DD-PBE0 on HSE06 geometries gives the gold–iron complex (Au_{Si}–Fe_{i}) in diamond cubic Si [Fd-3m] (charge -1, spin 2, about Cs symmetry, nucleus: Si with 4 Si at 2.33 to 2.43 Å and 1 Fe at 2.41 Å, 2.41 Å from the atom with the most spin, mean of 2 alike) (remark: the ground state is unsure; the isotropic part lacks core polarization) an isotropic ²⁹Si hyperfine coupling a of 3.07 MHz and an axial ²⁹Si hyperfine coupling b (A∥ = a + 2b) of 1.45 MHz. r²SCAN on HSE06 geometries gives B on Si's site next to Ge on Si's site in 4H-SiC [P63mc] (4H polytype, charge 0, spin 1/2, on the hexagonal site of Si and the hexagonal site of Si, about C1 symmetry, nucleus: Si with 4 C at 1.86 to 1.89 Å, 1.86 Å from the atom with the most spin, the lower in isotropic coupling's size of 2 such) (remark: the isotropic part lacks core polarization) an isotropic ²⁹Si hyperfine coupling a of 24.8 MHz and an axial ²⁹Si hyperfine coupling b (A∥ = a + 2b) of 0.49 MHz. PBEsol on HSE06 geometries predicts that the carbon–germanium complex (CSi–GeSi) in β-Si3N4 (charge +1, spin 1/2, about C1 symmetry, nucleus: Si with 4 N at 1.72 to 1.73 Å, 1.72 Å from the atom with the most spin) (remark: the isotropic part lacks core polarization) has an isotropic ²⁹Si hyperfine coupling a of 23.4 MHz and an axial ²⁹Si hyperfine coupling b (A∥ = a + 2b) of 0.78 MHz. r²SCAN on HSE06 geometries gives B on Si's site next to Hf on Si's site in α-quartz SiO2 [P3221] (charge 0, spin 1/2, about C1 symmetry, nucleus: Si with 4 O at 1.61 to 1.63 Å, 3.89 Å from the atom with the most spin) (remark: the isotropic part lacks core polarization) an isotropic ²⁹Si hyperfine coupling a of 1.57 MHz and an axial ²⁹Si hyperfine coupling b (A∥ = a + 2b) of -0.15 MHz.